First-principles data

| formula | symmetry | case | functional | remark | result |
|---|---|---|---|---|---|
| Ga2B5As2Sb5 | R3m, No. 160 | - | DFT (PBEsol) | - | near-Fermi-level density of states (DOS, window half-width ≈ 0.4 eV) 0.172 states/eV per atom |
| Mg2In | I4/mmm, No. 139 | - | rev-vdW-DF2 | - | lowest zone-centre optic mode frequency (negative when imaginary) 97.08 1/cm |
| cubic CaSiO3 perovskite | Pm-3m | +3% biaxial strain in the (110) plane | DFT-LDA | without LO-TO splitting | ω_max(Γ) 741 1/cm |
| Ni5SiAs | P4/mmm, No. 123 | - | MACE-MPA-0 (machine-learned potential) | - | formation energy per atom -0.35 eV per atom |